compound  space group  functional  remark  formation energy [eV/atom]
IrCo2TiSi5  P3m1  PET-OMat-S (machine-learned potential)  -  -0.53
Mn2PbSTe2  Imm2  PET-OMat-S (machine-learned potential)  not the ground state  -0.22
NiCoGeSi  Pm  LAK  doubtful: it includes the strain energy of another functional's geometry  -0.13
Ta2HfC  Cmmm  DFT-r2SCAN  -  -0.52
LuNbN2  P63/mmc  PET-OMAD-S (machine-learned potential)  -  -1.62
CuSc3O  Cmcm  SOGGA  doubtful: it includes the strain energy of another functional's geometry  -1.35
Pb3C  Cmme  OFR2  doubtful: it includes the strain energy of another functional's geometry  0.82
Zn2MgSe2Te  P3m1  SCAN  doubtful: it includes the strain energy of another functional's geometry  -0.83